Calculated properties

Task: estimate the DFT (r2SCAN) result for the iridium platinum phosphide IrPtP [F4̄3m].
Answer: ρ 15.68 g/cc, cohesive energy 5.75 eV/atom and D(EF) 0.639 per eV per atom

Task: estimate the DFT (r2SCAN) result for tetragonal FeS.
Answer: ρ 3.74 g/cc, ΔE vs. competing phases -47 meV atom⁻¹ and cohesive energy 4.36 eV/atom
Measurements on it find a density of 4.3 g/cm³ (mackinawite, natural mineral, minor Ni, calculated from X-ray cell). Measurements on FeS (phase not stated) find a cohesive energy of 792 kJ/mol (heats of formation).